* orthorhombic NiSi (nickel monosilicide) (space group Pmmn), shear strain of +2.25% between the [001] and [010] directions: optPBE-vdW density of states within about 0.2 eV of the Fermi energy 0.307 states/eV per atom, mean carrier speed at the Fermi energy 5.716 10⁵ m/s, E_strain 2.009 meV per atom, shear component of the stress tensor 2.404 GPa
* tetragonal PdAuIn (space group I4mm), uniaxially strained by -2.25% along [001]: r²SCAN density of states within about 0.2 eV of the Fermi energy 0.342 states/eV per atom, mean carrier speed at the Fermi energy 10.95 10⁵ m/s, E_strain 1.960 meV per atom, uniaxial stress σ (positive in tension) -1.426 GPa
* trigonal Cu4Ag3Sn3 (space group P3m1), -4.5% (0001) biaxial strain, out-of-plane dimension fixed: PBEsol density of states within about 0.2 eV of the Fermi energy 0.347 states/eV per atom, E_strain 52.59 meV per atom, average in-plane stress (tensile positive) -11.25 GPa
* trigonal Rh2Al2Sn (space group P-3m1): vdW-DF3-opt1 density of states within about 0.2 eV of the Fermi energy 0.441 states/eV per atom
* tetragonal Ti4Ni5Ga (space group P4/mmm): PBEsol density of states within about 0.2 eV of the Fermi energy 1.214 states/eV per atom
* B2 IrAl: HSE06 density of states within about 0.2 eV of the Fermi energy 0.155 states/eV per atom
* WC-type NbN (space group P-6m2), +0.75% shear strain between [1-100] and [0001]: HSE12 density of states within about 0.2 eV of the Fermi energy 0.021 states/eV per atom
* cubic Ag (silver) (space group Fm-3m): WC density of states within about 0.2 eV of the Fermi energy 0.262 states/eV per atom, mean carrier speed at the Fermi energy 14.20 10⁵ m/s
* orthorhombic Co2Pd6Ni (space group Fmmm): GAM density of states within about 0.2 eV of the Fermi energy 1.174 states/eV per atom, degree of spin polarisation around E_F -77.21 %, largest local magnetic moment (spin contribution) 2.198 μ_B
* trigonal ZrPt2S2Se4 (space group P3m1): LDA+SOC density of states within about 0.2 eV of the Fermi energy 0.164 states/eV per atom
* D022 NbPd3 (space group I4/mmm): PBEsol density of states within about 0.2 eV of the Fermi energy 0.468 states/eV per atom, mean carrier speed at the Fermi energy 4.566 10⁵ m/s
* orthorhombic NiCu3 (space group Pmm2): HSE06 density of states within about 0.2 eV of the Fermi energy 0.295 states/eV per atom, mean carrier speed at the Fermi energy 8.688 10⁵ m/s
* trigonal Ga2B2N3Sb (space group P3m1): r²SCAN density of states within about 0.2 eV of the Fermi energy 0.165 states/eV per atom
* tetragonal Ba2Mg4AlSn3 (space group P-4m2): PBEsol density of states within about 0.2 eV of the Fermi energy 0.344 states/eV per atom
* Hf4InC2Sb (space group P-6m2), at 2.5 GPa: TPSS (remark: doubtful: the average over energy may be far from the value at the Fermi level itself, and can even change the other way) density of states within about 0.2 eV of the Fermi energy 0.330 states/eV per atom
* tetragonal V5Se2 (space group I4/mmm), shear strain of +1.5% between the [100] and [001] directions: HSE06+D3(BJ) density of states within about 0.2 eV of the Fermi energy 0.582 states/eV per atom
* monoclinic Fe3Mn (space group P2/m): rev-vdW-DF2 density of states within about 0.2 eV of the Fermi energy 1.103 states/eV per atom, mean carrier speed at the Fermi energy 2.646 10⁵ m/s, degree of spin polarisation around E_F 42.74 %, largest local magnetic moment (spin contribution) 2.102 μ_B
* orthorhombic CoAu3Ni3 (space group Imm2): PBEsol density of states within about 0.2 eV of the Fermi energy 1.109 states/eV per atom, degree of spin polarisation around E_F -57.79 %, largest local magnetic moment (spin contribution) 1.823 μ_B
* SrAg4Ge3 (space group P4/mmm), on the lattice of SrZn4Ge3: PBEsol density of states within about 0.2 eV of the Fermi energy 0.350 states/eV per atom
* monoclinic Ti2VMoC4 (space group C2/m): PBEsol density of states within about 0.2 eV of the Fermi energy 0.393 states/eV per atom, isotropic shear modulus μ (Hill approximation) 216.9 GPa, modulus of elasticity (Hill average) 526.7 GPa, ν_VRH 0.214, longitudinal wave velocity of the polycrystalline aggregate 9.753 km/s, polycrystalline shear wave velocity 5.883 km/s
* hexagonal LuAu2 (space group P6/mmm): r²SCAN density of states within about 0.2 eV of the Fermi energy 0.574 states/eV per atom, mean carrier speed at the Fermi energy 6.169 10⁵ m/s
* tetragonal Mg3TiRh4 (space group P4/mmm): HSE06 density of states within about 0.2 eV of the Fermi energy 0.267 states/eV per atom
* orthorhombic Au3In (space group Pmmn), +2.25% (001) biaxial strain, out-of-plane dimension fixed: r²SCAN density of states within about 0.2 eV of the Fermi energy 0.311 states/eV per atom, average in-plane stress (tensile positive) 5.381 GPa
* Ni2CoAl3 (space group P4/mmm), on the lattice of Pt2CoAl3: SCAN+rVV10 density of states within about 0.2 eV of the Fermi energy 0.434 states/eV per atom
* tetragonal Al5PtPd2 (space group I4/mmm): optPBE-vdW density of states within about 0.2 eV of the Fermi energy 0.234 states/eV per atom, isotropic shear modulus μ (Hill approximation) 48.15 GPa, modulus of elasticity (Hill average) 128.3 GPa, elastic stiffness c11 200.9 GPa, elastic stiffness c12 101.4 GPa, elastic stiffness c13 102.9 GPa
* rhombohedral ScHfP2 (space group R-3m): HSE06 density of states within about 0.2 eV of the Fermi energy 0.288 states/eV per atom, mean carrier speed at the Fermi energy 8.230 10⁵ m/s
* Pt2Si (space group P63/mmc): r²SCAN density of states within about 0.2 eV of the Fermi energy 0.355 states/eV per atom
* W2RuCo5 (space group Amm2): PBEsol density of states within about 0.2 eV of the Fermi energy 0.888 states/eV per atom
* orthorhombic ScGeSe3 (space group Cmc2_1): MS-B86bl density of states within about 0.2 eV of the Fermi energy 0.245 states/eV per atom
* TaNTe (space group P4/nmm), on the lattice of UNTe: rVV10+SOC density of states within about 0.2 eV of the Fermi energy 0.526 states/eV per atom
* trigonal AgAu5Ga2Bi2 (space group P3m1): LDA density of states within about 0.2 eV of the Fermi energy 0.371 states/eV per atom
* trigonal Sn2NbSe3Te3 (space group P3m1): rev-vdW-DF2 density of states within about 0.2 eV of the Fermi energy 0.595 states/eV per atom